DFT results

[DFT (PBEsol)] monoclinic HfZr2N3 (space group C2/m), ordered C2/m structure: enthalpy of formation = -1.98 eV per atom